{"formula": "cadmium telluride (CdTe)", "sg": "No. 216", "case": "stretched along [100], otherwise unconstrained", "xc": "r2SCAN", "Cd-Te bond length (most elongated bond of this type) under a tensile strain of 12.5% [Å]": 2.880, "Cd-Te bond length (most elongated bond of this type) under a tensile strain of 15% [Å]": 2.893, "Cd-Te bond length (most elongated bond of this type) under a tensile strain of 17.5% [Å]": 2.907, "Cd-Te bond length (most elongated bond of this type) under a tensile strain of 20% [Å]": 2.923, "Cd-Te bond length (most elongated bond of this type) under a tensile strain of 22.5% [Å]": 2.941, "Cd-Te bond length (most elongated bond of this type) under a tensile strain of 25% [Å]": 2.960}